{"compound": "CSi", "space_group": "P63mc", "system": "substitutional Ta on the Si site at the Si-core vacancy-type Frank partial, polytype 4H, Burgers vector b = 1/4[0001], line sense ⟨11-20⟩, fault lying in (0001), best core structure located, defects 12.3 Å apart along the core", "method": "dielectric-dependent r²SCAN hybrid on r²SCAN geometries", "remark": "the same calculation in r2SCAN missed its lab check in Si", "E_b to the dislocation (q = +1, E_b > 0 attractive) [eV]": 1.28}